Calculated properties

We ran DFT-r2SCAN on rock-salt ZrN [Fm-3m, cubic] and found that its density of states within about 0.2 eV of the Fermi energy is 0.316 states/eV per atom and its mean Fermi speed is 10.69 10⁵ m/s.
When GeSiCSn [P3m1, trigonal] is calculated with PBEsol+SOC, the density of states within about 0.2 eV of the Fermi energy is 0.075 states/eV per atom.
When Nb6PtAl [Pm-3, cubic] is calculated with DFT-PBE, the density of states within about 0.2 eV of the Fermi energy is 1.371 states/eV per atom.
When CdSiSe2 [P-6m2, hexagonal] is calculated with DFT-PBE, the density of states within about 0.2 eV of the Fermi energy is 0.253 states/eV per atom.
When AuAgCd2 [Fm-3m, cubic] (at the lattice parameters of AuAgZn2) is calculated with PBE+D3(BJ), the density of states within about 0.2 eV of the Fermi energy is 0.216 states/eV per atom and the mean Fermi speed is 15.53 10⁵ m/s.
We ran DFT-r2SCAN on Na2F [P-3m1, trigonal] and found that its density of states within about 0.2 eV of the Fermi energy is 0.141 states/eV per atom.
When PtNiSi2 [P4mm, tetragonal] is calculated with DFT-PBEsol, the density of states within about 0.2 eV of the Fermi energy is 0.254 states/eV per atom, the mean Fermi speed is 5.726 10⁵ m/s, the directionally averaged bare plasma frequency is 4.728 eV, the ħω_p,ab is 4.483 eV, the intraband plasma frequency ωp (E ∥ c) is 5.184 eV and the ⟨ρλ⟩ (orientational average) is 16.62 10⁻¹⁶ Ω m².
We ran revPBE on rock-salt LaBi and found that its density of states within about 0.2 eV of the Fermi energy is 0.144 states/eV per atom.